DFT results

SrMg3Rh (space group Pm-3m, cubic) was studied in r²SCAN, where its interband imaginary permittivity ε″ at 0.5 eV equals 14, its interband imaginary permittivity ε″ at 0.75 eV equals 7.9, its interband imaginary permittivity ε″ at 1 eV equals 4.1, its interband imaginary permittivity ε″ at 1.25 eV equals 3.9, its interband imaginary permittivity ε″ at 1.5 eV equals 9.7 and its interband imaginary permittivity ε″ at 2 eV equals 12.